Simulation summary

β-MoSi2 (space group P6222), (0001) surface, 11.0 Å film by r²SCAN+rVV10 -> vacuum work function 4.3 eV; vs experiment: MoSi2 (I4/mmm): work function = 4.73 eV